We ran HSE06 on B incorporated on the Si sublattice paired with Na at an interstitial site in α-quartz silica (charge -1, spin 1/2, about C1 symmetry, nucleus: O with 2 Si at 1.60 to 1.66 Å, 1.66 Å from the atom with the most spin) (remark: this charge is never the stable one) and found that its spin-up minus spin-down p occupation in the atom's PAW sphere is 0.010 electrons.
When Ir randomly substituted for Ni in nickel monoaluminide (space group Pm-3m) (mean over directions with stationary atoms, defect-to-lattice-site ratio 2.8:100, or 6% of the nickel positions) is calculated with PBEsol + Kubo-Greenwood, the residual (zero-temperature) resistivity is 10.7 μΩ-cm and the concentration-normalised residual resistivity of the defects is 3.8 μΩ cm per % of sites.
When the gas-phase protolysis Ru(Me-amd)2(CO)2 + CH3CH(CH3)OH → Ru(CH3CH(CH3)O)(Me-amd)(CO)2 + HMe-amd (HMe-amd: N,N'-dimethylacetamidine, Me-amd: N,N'-dimethylacetamidinate) is calculated with transition-state theory with Eckart tunneling on PBE0-D3(BJ)//ωB97X-D3(BJ) (remark: the same calculation in ωB97M-V missed its lab check on rates), the log10(k∞/cm³ molecule⁻¹ s⁻¹) at 100 °C is -24.0, the log10(k∞/cm³ molecule⁻¹ s⁻¹) at 200 °C is -20.8, the log10(k∞/cm³ molecule⁻¹ s⁻¹) at 300 °C is -19.6 and the log10(k∞/cm³ molecule⁻¹ s⁻¹) at 400 °C is -19.1.
When Mg incorporated on the Al sublattice paired with Mg incorporated on the Al sublattice in wurtzite aluminum nitride (lowest-energy configuration for each charge state) is calculated with DD-r2SCAN (remark: not checked against measurements), the donor level (1+/0) above Ev is 0.50 eV, the rate of change with pressure of ET − EV for the (+1/0) level is -4 meV/GPa and the pressure coefficient of the depth of the (+1/0) charge transition level below the conduction band edge is 48 meV/GPa.